{"formula": "monoclinic KC₆HO₄Cl₂·2H₂O", "sg": "P2₁/c", "xc": "r2SCAN+rVV10", "ΔEf [eV per atom]": -0.82}
{"formula": "triclinic PdTi₅S₁₀", "sg": "P-1", "xc": "DFT (r2SCAN)", "calculated Eg [eV]": 0.00}